compound  system  theory  remark  quadrupole coupling C_Q of ¹⁷O [MHz]
amorphous InGaZnO4  O atom (bonded to 1 In and 2 Zn; 3.19 Å from the defect) at an O vacancy (charge +2; the missing O was bonded to 2 In and 2 Zn; nearest metals Zn at 2.2 Å, In at 2.4 Å, In at 2.4 Å, Ga at 3.0 Å and Zn at 3.5 Å)  LAK on r2SCAN geometries  such values missed their lab check; a learned potential made the glass; includes a lasting rearrangement of the glass  5.63
amorphous phase of In-Ga-Zn-O with 3:1:2 cation stoichiometry  O atom (bonded to 2 In and 2 Zn at 1.93 to 2.32 Å), defect-free, melt-quenched sample 5  r2SCAN with semicore states  such values missed their lab check; a learned potential made the glass; the sign means little, as η is near 1  2.62